Simulation summary

1. gas-phase dissociation BCl2(OMe) → BCl(OMe) + Cl: PBE0-D3(BJ)//ωB97X-D3(BJ) (remark: not checked against measurements) ΔE_diss(0 K) 5.07 eV
2. clean Mo(110), reaction MoCl5 → MoCl4* + Cl* at a full inhibitor layer of acetic acid (bound by AcOH → C2H3O* + O* + ½ H2; 3.9 per nm²), less one molecule per cell,, 1.54 nm² cell, gas at 10 Pa: transition-state theory on optB88-vdW//r2SCAN+rVV10 (remark: not checked against measurements; an upper limit; the inhibitors move aside, over an unknown barrier; with estimated vibrations) log10 of the reactive sticking coefficient at 400 °C 0.0
3. gaseous Sn(OMe)3⁻, singlet, anion of: trimethoxotin: ωB97X-D3(BJ) center–ligand internuclear distance R(Sn–O) 2.063 Å, O–Sn–O valence angle 96 °
4. amorphous In-Ga-Zn oxide (In:Ga:Zn = 2:2:1), O atom (bonded to 2 In, 1 Ga and 1 Zn at 1.92 to 2.37 Å), defect-free, quenched sample 7: LAK on r2SCAN geometries (remark: such values missed their lab check; a learned potential made the glass) C_Q(¹⁷O) 3.34 MHz
5. wurtzite GaN (P63mc), Ga on N's site, charge -1, spin 1/2, about Cs symmetry, nucleus: Ga with 4 Ga at 2.20 to 2.26 Å, part of the defect and with the most spin: HSE06 e²qQ/h for ⁶⁹Ga 78.3 MHz, EFG asymmetry parameter η 0.02, local spin population from Voronoi analysis 0.337 electrons, atomic s spin population ρs (PAW sphere) 0.002 electrons, integrated p spin density inside the atomic PAW sphere 0.240 electrons, Nd↑ − Nd↓ in the atom's PAW sphere 0.005 electrons
6. reaction HiPr-amd* → iPr-amd* + H* on Co/Si-terminated CoSi2(110), HiPr-amd: N,N'-diisopropylacetamidine, iPr-amd: N,N'-diisopropylacetamidinate: RPBE//rev-vdW-DF2 transition-state energy relative to the gas-phase reactant 0.87 eV
7. Sb substitutional at the S site of freestanding single-layer 1T-SnS2: rev-vdW-DF2 (remark: the same atoms are lower as another defect; such values missed their lab check) (+/2+) thermodynamic transition level above the valence band edge -0.20 eV, (+/2+) thermodynamic transition level below the conduction band edge 1.68 eV, (+2/+1) transition level referenced to vacuum -7.14 eV, (0/+) thermodynamic transition level above the valence band edge 0.80 eV, (0/+) thermodynamic transition level below the conduction band edge 0.69 eV, (+1/0) transition level referenced to vacuum -6.15 eV
8. gaseous N2, name: nitrogen: ωB97M-V//ωB97X-D3(BJ) energy change of the cation on relaxation from the neutral geometry -0.01 eV
9. freestanding MgO thin film with (100) surfaces and 8 cation layers derived from the Fm-3m rocksalt structure, 2×2 cell, with 4 H2O taken up on each face per 35 Å² cell: LDA on r2SCAN+rVV10 geometries (remark: the same calculation in r2SCAN+rVV10 missed its lab check) surface energy (mean of both faces, relative to the crystal and free H2O at 0 K) -0.98 J/m^2, E_ads per H2O on the clean slab (negative if exothermic) -1.189 eV
10. third transition state in the aqueous cleavage of the Si-N bond of Si(NH2)F2-NHSiH3 (a cluster model of silicon nitride) by F⁻, 3 further explicit waters, etchant at 1 mol/L, associative path; at this point: 2 H transfers: B3LYP-D4/C-PCM distance between the central Si and the leaving N 1.731 Å, magnitude of the imaginary frequency ν‡ 694 cm⁻¹
11. gaseous BCl2(OPh)⁺, doublet, cation of: dichloro(phenoxy)borane: ωB97X-D3(BJ) energy of zero-point vibrations 2.784 eV
12. Cl substituting for Ru at the Σ5 (210)[001] symmetric tilt grain boundary in RuAl with the CsCl structure, one solute atom per 1.19 nm²: PBEsol (remark: not checked against measurements) change in ideal work of separation per segregant atom, Rice-Wang thermodynamic model, segregant remaining at its as-fractured site (negative if embrittling) -1.84 eV
13. GaAs, Na interstitial (Na_i), charge +1, no free-carrier scattering, 1e20 defects/cm³: PBEsol (partly with r2SCAN force constants) + T-matrix and Boltzmann transport (remark: the same calculation in r2SCAN missed its lab check on dopants that give free carriers; the defect's scattering is probably a little low) average phonon-defect scattering rate at 0.5 THz 0.014 ns⁻¹, average phonon-defect scattering rate at 1 THz 0.32 ns⁻¹, average phonon-defect scattering rate at 1.5 THz 3.3 ns⁻¹, average phonon-defect scattering rate at 2 THz 28 ns⁻¹, average phonon-defect scattering rate at 3 THz 64 ns⁻¹, average phonon-defect scattering rate at 4 THz 36 ns⁻¹
14. surface reaction SiH3F* → SiH2F* + H* on the Si-terminated PtSi(011) surface (axes b < a < c): r2SCAN+rVV10//rev-vdW-DF2 (remark: the same calculation in rev-vdW-DF2 missed its lab check) activation barrier relative to the adsorbed reactant 0.27 eV, transition-state energy relative to the gas-phase reactant -0.01 eV
15. non-crystalline TiO2 with 4.1 surface OH groups per square nanometer, reaction O-H* + Ru(tmm)(CO)3 → O-Ru(CO)3(tmm·H)* (Ru(tmm)(CO)3 = tricarbonyl(trimethylenemethane)ruthenium), 1.46 nm² cell, gas at 10 Pa: transition-state theory on optB88-vdW//r2SCAN+rVV10 (remark: r2SCAN+rVV10 missed its lab check on sticking probabilities; one patch of a glass that a learned potential made) Arrhenius Ea of the reaction from the adsorbed state at 250 °C 1.04 eV, log10 of the rate constant from the adsorbed state in s⁻¹ at 250 °C 2.3, log10(k_−1/s⁻¹) for the reverse step at 250 °C -0.1, log10 of the one-way (forward) rate per site in s⁻¹ at 250 °C, with no reverse reaction -2.3
16. amorphous InGaZnO4 of low density (4.75 g/cm³), O atom (bonded to 1 In, 1 Ga and 1 Zn; 2.72 Å from the defect) at an O vacancy (charge +2; the missing O was bonded to 1 In and 2 Ga; nearest metals In at 2.5 Å, Ga at 2.6 Å, Ga at 2.8 Å, Zn at 3.3 Å and Zn at 3.3 Å): LAK on r2SCAN geometries (remark: such values missed their lab check; a learned potential made the glass) C_Q(¹⁷O) 4.94 MHz
17. reaction Cu(acac)2* → Cu(CH3C(O)CHC(CH2)O)(acac)* + H* on Al-terminated θ-CuAl2(001) precovered with 3.8 CH3 per nm², 1.83 nm² cell, acac: acetylacetonate: harmonic transition-state theory on rev-vdW-DF2 (remark: this method missed its lab check on clean surfaces' barriers; the surface itself rearranges; the search may have missed a lower arrangement of the layer; may be too fast, as any rise to the separated fragments isn't counted) log10(sr) at 300 °C, with sr the reactive sticking coefficient without blocking by the layer 0.0
18. reaction Ru(cymene)(chd)* → Ru(cymene)* + chd* on Ru(0001) precovered with 5.0 H per nm², 1.59 nm² cell, chd: 1,3-cyclohexadiene, cymene: p-cymene: r2SCAN+rVV10//rev-vdW-DF2 (remark: the same calculation in rev-vdW-DF2 missed its lab check on clean surfaces' barriers; the search may have missed a lower arrangement of the layer; the path may rise further; any barrier to entering the layer is left out; only an estimate, as no saddle converged) transition-state energy relative to the gas-phase reactant -1.00 eV
19. aqueous GeCl2(OH)-OGeH3 + HF2⁻ reaction (Ge–O cleavage, GeO2 cluster model), 3 further explicit waters, etchant at 1 mol/L, associative path: ωB97M-V/C-PCM//B3LYP-D4 (remark: this method missed its lab check; the change with temperature is unreliable) log₁₀(k_TST/s⁻¹) per bond (80 °C, [etchant] = 1 M) 6.9
20. alpha-AlF3, Zn interstitial (Zn_i), with the pure elements as reservoirs: HSE06 (remark: a lower state may be missing; not checked against measurements) formation energy (EF = Eg/2) 2.06 eV, thermodynamically stable charge state at EF = E_VBM + Eg/2 2 e, defect formation energy of the +2 charge state for EF at the valence band edge -8.48 eV, defect formation energy of the +1 charge state for EF at the valence band edge -2.01 eV, defect formation energy of the 0 charge state for EF at the valence band edge 5.33 eV
21. gas-phase dissociation SnCl2(OEt) → SnCl(OEt) + Cl: r2SCAN-D4//ωB97X-D3(BJ) (remark: not checked against measurements) ΔE_diss(0 K) 2.01 eV
22. LuRh3B2 (P6/mmm), r2SCAN structure: LAK + Boltzmann transport with a constant mean free path (remark: the same calculation in r2SCAN missed its lab check; may not be converged; so anisotropic that a polycrystal's value can lie far from the mean) ordinary Hall coefficient for B ∥ a and ωcτ ≪ 1 at 295 K (RH < 0 for electrons) 1.94 ×10⁻¹⁰ m³/C, normal Hall coefficient at 295 K in a weak magnetic field parallel to c (negative for n-type conduction) 2.17 ×10⁻¹⁰ m³/C, directionally averaged low-field Hall coefficient R0 at T = 295 K 2.02 ×10⁻¹⁰ m³/C
23. calcium-doped monoclinic Hf0.5Zr0.5O2, S.G. P21/c, 3.12% cation-site doping, O-site vacancies 1.56% compensating and 1.56% uncompensated, stress-free, one quasi-random Zr16Hf15CaO62 cell: HSE06 on r2SCAN+rVV10 geometries (remark: not checked against measurements) highest occupied level relative to that of the polar Pca2_1 phase, aligned at the anions -0.51 eV, CBM relative to the polar Pca21 phase's CBM, anion-aligned -0.39 eV
24. monoclinic Ga2O3, N-for-O substitution (NO), charge 0, spin 1/2, on the O site with 3 Ga at a mean 1.87 Å, about Cs symmetry, nucleus: Ga with 6 O at 1.94 to 2.09 Å, 3.47 Å from the atom with the most spin: HSE06 e²qQ/h for ⁶⁹Ga 10.3 MHz, EFG asymmetry parameter η 0.42, local spin population from Voronoi analysis -0.001 electrons